Simulation summary

compound, method, remark, γGB [J m-2]
Σ85 (760)[001] symmetric tilt grain boundary in fcc Cu, DFT (PBEsol), the same calculation in r2SCAN missed its lab check; a lower structure may exist; may depend on the cell's size, 0.486
Σ9 (111)/(1̄1̄5) asymmetric tilt CSL boundary about the [11̄0] axis in fcc Ir, DFT (PBEsol), the same calculation in r2SCAN missed its lab check, 1.618